Computed values

Q: What does DFT-PBEsol give for LuMoO$_4$Br (P-1) (uniaxially strained by +1.6% along [001])?
A: The E$_{strain}$ is 1.230 meV/atom and the uniaxial stress (tension positive) is 1.448 GPa.

Q: What does GFN1-xTB (tight binding) give for zinc-blende AlP (F-43m) (+3.6% uniaxial strain along [111], other dimensions held)?
A: The E$_{strain}$ is 10.90 meV/atom and the uniaxial stress (tension positive) is 4.397 GPa.

Q: What does DFT-r2SCAN give for In$_4$S$_4$TeSe (Imm2) (+3% [010]/[001] shear strain)?
A: The E$_{strain}$ is 1.230 meV/atom and the σ$_{shear}$ is 0.414 GPa.

Q: What does PET-OMAD-S (machine-learned potential) give for Rb2YScSe4 (P2/m) (+2.4% uniaxial strain along [001])?
A: The E$_{strain}$ is 2.968 meV/atom and the uniaxial stress (tension positive) is 1.390 GPa.